First-principles data

Q: What does PBE-D3(BJ) give for SiO₂ with the LAU topology at 250 K and 3 bar?
A: The energy above the quartz form is 11.5 kJ/mol per T.

Q: What does r2SCAN ΔSCF with a full core hole give for the H–Si–CH₂–Si–Br surface dimer?
A: The Si 2p shift of the right atom is 1.11 eV.